DFT results

| crystal | symmetry | system | functional | result |
|---|---|---|---|---|
| NaErTi₂O₆ | #26 | - | r²SCAN | shear elastic modulus 89 GPa; Young's modulus (Y) 225 GPa |
| BaAu₂O₄ | #88 | - | HSE06 | calculated E_gap 3.10 eV |
| KPbP | #186 | - | r2SCAN+rVV10 | total magnetic moment per atom 0.00 μ_B/atom |
| Na2Mg2O3 | P21/c | - | r²SCAN | mean atomic volume 12.8 A^3/atom |
| KGdZnTe₃ | #63 | - | HSE06 | calculated direct gap E_g^dir 2.17 eV; calculated energy gap including spin-orbit interaction 1.81 eV |
| YRu2P2 | I4/mmm | - | r²SCAN | calculated E_gap 0.00 eV |
| Hf₂GeP | #194 | - | r²SCAN | enthalpy of formation -1.04 eV atom⁻¹ |
| Ag₄ZrSe₄ | #121 | - | r2SCAN+rVV10 | enthalpy of formation -0.53 eV atom⁻¹ |
| triclinic CaGe₂O₅ | - | - | r2SCAN+rVV10 | total magnetic moment per atom 0.00 μ_B/atom |
| Mg₈Cd₁₅ZnS₂₄ | #1 | - | r2SCANh | calculated energy gap including spin-orbit interaction 3.03 eV; calculated density 3.90 g/cm³; decomposition energy ΔE_d (compound minus competing phases) 10 meV/atom |
| K₂In₂Te₃ | #12 | - | an optimally tuned hybrid with spin-orbit coupling | calculated E_gap 2.00 eV |
| Y₃PdSi₂ | #62 | - | r²SCAN | calculated density 5.18 g/cm³; decomposition energy ΔE_d (compound minus competing phases) 6 meV/atom; atomisation energy per atom 5.20 eV atom⁻¹; N(E_F) 0.46 per eV per atom |
| ordered Mg₀.₇₅Hg₀.₂₅Te | #215 | - | r2SCAN+rVV10, harmonic | frequency of the lowest-lying optic mode at the Brillouin-zone centre (r²SCAN, imaginary taken as negative) 31 1/cm; highest Γ-point phonon frequency without LO-TO splitting (r2SCAN) 271 1/cm; minimum r2SCAN phonon frequency at cell-doubling zone-boundary points (negative if imaginary) 24 1/cm; frequency of the most unstable phonon mode from r2SCAN (negative, or 0 if all modes are stable) 0 1/cm; highest frequency in the r²SCAN phonon dispersion 285 1/cm; mean vibrational frequency from the r²SCAN functional 141 1/cm |
| Bi₂FeGaO₆ | #1 | - | r²SCAN | total magnetic moment per atom 0.00 μ_B/atom |
| arsenic(II) sulfide (As₄S₄) | #15 | (110)-oriented surface | r2SCAN+rVV10 | ionization potential (IP) 5.75 eV |
| ZnSb2O6 | P42/mnm | (110) surface | r²SCAN | E_surf 1.25 J/m² |